DFT results

| compound | case | functional | remark | result |
|---|---|---|---|---|
| RuF5 adsorbed on CsCl-type RuSi(110), Ru/Si termination, Cl precoverage 6.2 nm⁻² | 0.97 nm² surface supercell | r2SCAN+rVV10//rev-vdW-DF2 | the same calculation in rev-vdW-DF2 missed its lab check on clean surfaces; the surface itself rearranges; an adsorbed state may be short-lived; the search may have missed a lower arrangement of the layer | E_ads (negative if bound) -3.13 eV; E_ads − E_ads(clean surface), positive if weaker 1.42 eV |
| pyridine adsorbed on chlorinated α-Al2O3(0001), with 5.1 terminal Cl and 5.1 bridging OH per nm² | coverage 0.73 per nm², intact | HSE06-D3//r2SCAN+rVV10 | not checked against measurements; at best metastable, as a reacted form is lower in r2SCAN+rVV10 | adsorption energy E_ads (negative = exothermic) -1.16 eV |
| clean ZrN(100) with adsorbed MoO2Cl2 | 0.73 intact molecules per nm² | rev-vdW-DF2 | the same calculation in r2SCAN+rVV10 missed its lab check | adsorption energy E_ads (negative = exothermic) -5.78 eV |
| Ru(EtCp)2 adsorbed on hydroxylated hexagonal La2O3(0001), with 10.0 OH per nm² | 0.83 intact molecules per nm² | r2SCAN+rVV10 | not checked against measurements; one of several forms of this termination; the surface is metastable, as it has a lower form | adsorption energy E_ads (negative = exothermic) -1.03 eV |
| SiH4 adsorbate on the Co/Si-terminated CoSi(100) surface carrying 1.9 C2H5C5H4 per nm² | 1.56 nm² surface supercell | RPBE//rev-vdW-DF2 | the same calculation in rev-vdW-DF2 missed its lab check on clean surfaces; it may split as it lands | E_ads (negative if bound) -0.53 eV |
| CH3(ads) on NiAl(110) (Al/Ni-terminated, precovered with Cp at 3.7 × 10¹⁴ cm⁻²) | 1.64 nm² surface supercell | r2SCAN+rVV10//rev-vdW-DF2 | the same calculation in rev-vdW-DF2 missed its lab check on clean surfaces | E_ads (negative if bound) -1.57 eV |
| SiH3N(CH3)2 adsorbate on delta-Ni2Si(100) indexed with b < a < c, Ni termination, precovered with Cl at 5.7 nm⁻² | 1.05 nm² surface supercell | rev-vdW-DF2 | this method missed its lab check on clean surfaces; the layer rearranges into a higher form than its reference, and a lower one may exist; it may split as it lands | E_ads (negative if bound) -1.71 eV |
| C2H6 on chlorinated monoclinic HfO2(-111) with 2.3 terminal and 6.9 bridging Cl per nm² | 0.76 intact molecules per nm² | ωB97M-V//r2SCAN+rVV10 | not checked against measurements | adsorption energy E_ads (negative = exothermic) -0.27 eV |
| Al(CH3CH(CH2)CH3)3 adsorbed on Al-terminated RuAl(100) precovered with 11.2 F per nm² | 1.61 nm² surface supercell | r2SCAN+rVV10//rev-vdW-DF2 | the same calculation in rev-vdW-DF2 missed its lab check on clean surfaces; the surface itself rearranges; an adsorbed state may be short-lived; only a state on top of the layer, and a chemisorbed one may have been missed; the search may have missed a lower arrangement of the layer | E_ads (negative if bound) -1.20 eV |
| SiCl4 on the Si-terminated tetragonal WSi2(112) surface at an initial W coverage of 18.5 atoms/nm² | 1.24 nm² surface supercell | rev-vdW-DF2 | this method missed its lab check on clean surfaces; an adsorbed state may be short-lived; it may split as it lands; the layer is metastable | E_ads (negative if bound) -1.33 eV |
| Ru(CH2CHCHCH2)(PhEt) adsorbed on Ru(10-15) precovered with 5.9 NH per nm² | 1.69 nm² cell, PhEt: ethylbenzene | optB88-vdW//rev-vdW-DF2 | the same calculation in rev-vdW-DF2 missed its lab check on clean surfaces; the layer rearranges into a higher form than its reference, and a lower one may exist; the search may have missed a lower arrangement of the layer | E_ads (negative if bound) -2.96 eV; E_ads − E_ads(clean surface), positive if weaker 1.49 eV |
| Al(iPrNC(CH3)NiPr)Cl2 on Al-terminated Ni2Al3(10-11) | iPr-amd: N,N'-diisopropylacetamidinate | r2SCAN+rVV10//rev-vdW-DF2 | the same calculation in rev-vdW-DF2 missed its lab check; some starts fell apart, so it may be short-lived | E_ads (negative if bound) -1.82 eV; reaction energy of formation from solid aluminum and the gases CH4, NH3, HCl and H2 1.95 eV |
| Co(EtCp)2 adsorbed on Si-terminated CoSi2(111) precovered with 6.1 Co per nm² | 1.49 nm² surface supercell | r2SCAN+rVV10//rev-vdW-DF2 | the same calculation in rev-vdW-DF2 missed its lab check on clean surfaces; may include the slab's own magnetism | E_ads (negative if bound) -1.92 eV |
| hexafluorobutadiene adsorbed on hydroxylated wurtzite ZnO(0001), with 5.6 bridging OH per nm² | 0.92 intact molecules per nm² | HSE06-D3//r2SCAN+rVV10 | not checked against measurements; the slab has an unscreened polarization field; a bond of the surface opens | adsorption energy E_ads (negative = exothermic) -2.51 eV |
| AlClI2 adsorbed on the Al/Cu-terminated (001) surface of η2-CuAl, indexed with b < c < a | - | optB88-vdW//rev-vdW-DF2 | the same calculation in rev-vdW-DF2 missed its lab check | E_ads (negative if bound) -2.52 eV; ΔE_form (ref. Al(s), HCl(g), HI(g), H2(g)) -5.58 eV |
| SiMe3(NMe2) adsorbed on fluorinated MgO(111), with 13.1 bridging F per nm² | 1.09 intact molecules per nm² | rev-vdW-DF2//r2SCAN+rVV10 | not checked against measurements | adsorption energy E_ads (negative = exothermic) -0.37 eV |
| EtNH2 adsorbed on bare monoclinic ZrO2(-111) | 0.75 intact molecules per nm² | rev-vdW-DF2//r2SCAN+rVV10 | - | adsorption energy E_ads (negative = exothermic) -1.42 eV |
| O2 adsorbed on bare tetragonal W2N(001), of the β-Mo2N type | coverage 0.68 per nm², intact | r2SCAN+rVV10 | this method missed its lab check; the program warned about an electronic state; the surface is metastable, as it has a lower form; at best metastable, as a reacted form is lower in r2SCAN+rVV10 | adsorption energy E_ads (negative = exothermic) -3.82 eV |
| NiCl2* on Ni/Si-terminated NiSi(111) precovered with 5.2 I*/nm² | 1.16 nm² surface supercell | rev-vdW-DF2 | this method missed its lab check on clean surfaces; the layer rearranges into a higher form than its reference, and a lower one may exist; it may split as it lands | E_ads (negative if bound) -2.92 eV; E_ads − E_ads(clean surface), positive if weaker 1.22 eV |
| Rh(EtCp)(cod) adsorbed on Rh(111) precovered with 7.6 O per nm² | 1.57 nm² cell, cod: 1,5-cyclooctadiene | rev-vdW-DF2 | this method missed its lab check on clean surfaces; includes a transfer of charge that depends on the cell, and is probably overstated; the layer has a lower arrangement that the search missed; the search may have missed a lower arrangement of the layer | E_ads (negative if bound) -1.35 eV |
| N(CH3)2-precovered (3.9 nm⁻²), Si-terminated NbSi2(10-12) with adsorbed SiHCl3 | 1.53 nm² surface supercell | r2SCAN+rVV10//rev-vdW-DF2 | the same calculation in rev-vdW-DF2 missed its lab check on clean surfaces | E_ads (negative if bound) -0.42 eV |
| Cl2 adsorbed on GaN(0001), with NH2 on three in four of the top Ga atoms and NH3 on the rest | coverage 0.95 per nm², intact | rev-vdW-DF2//r2SCAN+rVV10 | not checked against measurements; the slab has an unscreened polarization field | adsorption energy E_ads (negative = exothermic) -0.59 eV |
| SiH4/Si-terminated Mo3Si(110) with an I precoverage of 6.7 nm⁻² | 1.35 nm² surface supercell | optB88-vdW//rev-vdW-DF2 | the same calculation in rev-vdW-DF2 missed its lab check on clean surfaces; an adsorbed state may be short-lived | E_ads (negative if bound) -0.25 eV |
| SiHMe3 adsorbed on bare rutile TiO2(110) | 0.87 intact molecules per nm² | HSE06-D3//r2SCAN+rVV10 | not checked against measurements; depends on the slab's thickness; at best metastable, as a reacted form is lower in r2SCAN+rVV10 | adsorption energy E_ads (negative = exothermic) -1.12 eV |
| Al(C2H5)3 on Al/Ir-terminated IrAl(110) with 3.9 preadsorbed C2H5 per nm² | 1.02 nm² surface supercell | r2SCAN+rVV10//rev-vdW-DF2 | the same calculation in rev-vdW-DF2 missed its lab check on clean surfaces; an adsorbed state may be short-lived; it may split as it lands | E_ads (negative if bound) -1.31 eV |
| Ti(C6H6)2(ads) on C54-TiSi2(111) (Si-term., 13.2 H/nm² preadsorbed) | 1.82 nm² surface supercell | rev-vdW-DF2 | this method missed its lab check on clean surfaces; the surface itself rearranges; the layer rearranges into a lower form than its reference; the layer has a lower arrangement that the search missed; the search may have missed a lower arrangement of the layer; may include a further rebuilding of the surface | E_ads (negative if bound) -0.77 eV |
| O2 adsorbed on the clean Ag(111) surface | 0.87 intact molecules per nm² | RPBE | the same calculation in r2SCAN+rVV10 missed its lab check | adsorption energy E_ads (negative = exothermic) -0.02 eV |
| C2H5-precovered (2.9 nm⁻²), Al-terminated Al3Ta(110) with adsorbed CH3 | 1.4 nm² surface supercell | RPBE//rev-vdW-DF2 | the same calculation in rev-vdW-DF2 missed its lab check on clean surfaces | E_ads (negative if bound) -1.58 eV; E_ads − E_ads(clean surface), positive if weaker 0.21 eV |
| pyridine adsorbed on fluorinated bixbyite In2O3(111), with 10.1 F per nm² | coverage 0.56 per nm², intact | rev-vdW-DF2//r2SCAN+rVV10 | not checked against measurements; one of several forms of this termination | adsorption energy E_ads (negative = exothermic) -1.53 eV |
| Ti(OiPr)4 adsorbed on bare Cu2O(111) | coverage 0.81 per nm², intact | r2SCAN+rVV10 | not checked against measurements | adsorption energy E_ads (negative = exothermic) -3.44 eV |
| TiF4 adsorbed on clean cubic TaN(100) (distorted) | 0.65 intact molecules per nm² | rev-vdW-DF2 | the same calculation in r2SCAN+rVV10 missed its lab check; the thin slab distorts; the surface is metastable, as it has a lower form | adsorption energy E_ads (negative = exothermic) -3.37 eV |
| SiI3OCH(CH3)2* on Si/Ti-terminated Ti5Si3(0001) | - | r2SCAN+rVV10//rev-vdW-DF2 | the same calculation in rev-vdW-DF2 missed its lab check; run without spin, with rev-vdW-DF2's change with spin added; the program warned about an electronic state; an adsorbate has partly split | E_ads (negative if bound) -3.31 eV; ΔE_form against gas-phase CH4, H2O, SiH4, HI and H2 -4.03 eV |